Calculated properties

Crystal  Space group  Functional  Incompressibility [GPa]
Mg3SnSeTe3  R3m  MACE-MPA-0 (machine-learned potential)  42